DFT results

[HSE06 on r²SCAN+rVV10 geometries] Ti-alloyed polar Pca2₁ Hf0.5Zr0.5O2 with Ti on 6.25% of cation sites, (001) film at -1% biaxial strain, one quasi-random Hf15Zr15Ti2O64 cell, uniform polarization reversal with oxygen crossing the cation planes, through Pbcm: calculated band gap (at the transition state) = 4.79 eV
[r²SCAN] monoclinic (P21/c) Hf0.5Zr0.5O2 with Al on 6.25% and Sc on 6.25% of cation sites and compensating vacancies on 3.12% of O sites, stress-free, one quasi-random Hf14Zr14Al2Sc2O62 cell (remark: not checked against measurements): calculated band gap (counting any defect levels) = 4.17 eV
[HSE06] charge-compensated Tb-doped tetragonal HfO2 (P42/nmc) with Tb on 12.5% of cation sites and vacancies on 3.12% of O sites, stress-free, one quasi-random Hf28Tb4O62 cell (remark: not checked against measurements; the tetragonal cell is distorted, and is tetragonal only on average; 4f levels left out): calculated band gap (counting any defect levels) = 5.93 eV
[HSE06 on r²SCAN+rVV10 geometries] wz-AlN:Ca,Hf with 16.7% Ca and 16.7% Hf as percentages of all cation sites, (0001) film at -1% biaxial strain, one quasi-random Al32Ca8Hf8N48 cell (remark: this method missed its lab check): calculated band gap (counting any defect levels) = 2.95 eV
[LDA] layered hexagonal GaN doped with 16.7 cat% La, held flat, clamped to the wurtzite phase's (0001) plane at +3% biaxial strain, one quasi-random Ga40La8N48 cell (remark: the same calculation in HSE06 missed its lab check): calculated band gap (counting any defect levels) = 1.22 eV
[HSE06 on r²SCAN+rVV10 geometries] tetragonal (P42/nmc) HfO2 with Y on 3.12% of the cation sites, Sc on 3.12% of the cation sites and compensating vacancies on 1.56% of the O sites, stress-free, one quasi-random Hf30YScO63 cell (remark: not checked against measurements; the tetragonal cell is distorted, and is tetragonal only on average): calculated band gap (counting any defect levels) = 5.89 eV
[HSE06 on r²SCAN+rVV10 geometries] 180° domain wall on the (100) plane of Pca2_1 ZrO2, with the tetragonal pattern reversed and the polar layers in register, strained across the polar axis by +1.5% along a and 0% along b (remark: not checked against measurements): calculated band gap (of a single domain, on the supercell's k-mesh) = 5.49 eV, calculated band gap (with the walls, on the supercell's k-mesh) = 5.23 eV, valence band edge relative to a single domain's = 0.18 eV, conduction band edge relative to a single domain's = -0.09 eV
[r²SCAN+rVV10] Pca2₁ Hf0.5Zr0.5O2 with 6.25% Y on cation sites, compensated by vacancies on 1.56% of O sites, clamped to the polar phase's (111) plane at +2% biaxial strain, in its own lowest orientation, one quasi-random Hf15Zr15Y2O63 cell (remark: not checked against measurements): calculated band gap (counting any defect levels) = 3.84 eV
[HSE06 on r²SCAN+rVV10 geometries] layered hexagonal ZnO doped with 4.17 cat% Sr, held flat, stress-free, one quasi-random Zn46Sr2O48 cell (remark: this method missed its lab check): calculated band gap (counting any defect levels) = 2.76 eV
[HSE06] monoclinic P21/c ZrO2 doped with 3.12% Ti on the cation sites, stress-free, one quasi-random Zr31TiO64 cell (remark: not checked against measurements): calculated band gap (counting any defect levels) = 4.74 eV
[HSE06 on r²SCAN+rVV10 geometries] Pca2_1 HfO2:(La,Sc) with 6.25% La and 6.25% Sc on the cation sublattice and 3.12% charge-compensating V_O on the O sublattice, stress-free, one quasi-random Hf28La2Sc2O62 cell (remark: not checked against measurements): calculated band gap (counting any defect levels) = 5.02 eV
[PBEsol] wurtzite-type GaN with indium substituted on 33.3% of the cation sites, (0001) film at -1% biaxial strain, one quasi-random Ga32In16N48 cell (remark: the same calculation in HSE06 missed its lab check): calculated band gap (counting any defect levels) = 0.92 eV
[r²SCAN+rVV10] Si-doped wurtzite AlN with Si on 12.5% of cation sites and charge-compensating vacancies on 4.17% of cation sites, stress-free, one quasi-random Al40Si6N48 cell (remark: the same calculation in HSE06 missed its lab check): calculated band gap (counting any defect levels) = 3.40 eV
[HSE06] polar orthorhombic (Pca21) ZrO2 with Sb on 6.25% of the cation sites and compensating vacancies on 1.56% of the O sites, stress-free, one quasi-random Zr30Sb2O63 cell (remark: not checked against measurements): calculated band gap (counting any defect levels) = 3.35 eV
[HSE06 on r²SCAN+rVV10 geometries] charge-compensated Sc-doped tetragonal HfO2 (P42/nmc) with Sc on 12.5% of cation sites and vacancies on 3.12% of O sites, clamped to the polar phase's (111) plane at 0% biaxial strain, in its own lowest orientation, one quasi-random Hf28Sc4O62 cell (remark: not checked against measurements; the tetragonal cell is distorted, and is tetragonal only on average): calculated band gap (counting any defect levels) = 5.94 eV
[r²SCAN] tetragonal (P42/nmc) HfO2 with Sr on 3.12% of the cation sites and compensating vacancies on 1.56% of the O sites, stress-free, one quasi-random Hf31SrO63 cell (remark: not checked against measurements; the tetragonal cell is distorted, and is tetragonal only on average): calculated band gap (counting any defect levels) = 4.78 eV